Al3V [I4/mmm, no. 139], (103) facet, outer planes as cut: Al/V/Al/Al at depths of 0.0/0.6/1.1/1.7 Å, axes: 3.8 × 3.8 × 8.3 Å / r2SCAN+rVV10//rev-vdW-DF2 (remark: not checked against measurements) / electron work function 4.37 eV
(110) facet of Fe / r2SCAN+rVV10 / electron work function 4.99 eV
TiSi [Pnma, no. 62], (011) facet, outer planes as cut: Ti2/Si2/Si2/Ti2 at depths of 0.0/0.8/1.4/2.2 Å, axes: 6.5 × 3.6 × 5.0 Å / rev-vdW-DF2 (remark: not checked against measurements) / electron work function 3.76 eV
RhSi [Pnma, no. 62], (201) facet, outer planes as cut: RhSi/RhSi/Rh/Si at depths of 0.0/1.0/1.3/1.6 Å, axes: 5.6 × 3.1 × 6.4 Å / optB88-vdW//rev-vdW-DF2 (remark: not checked against measurements) / electron work function 4.90 eV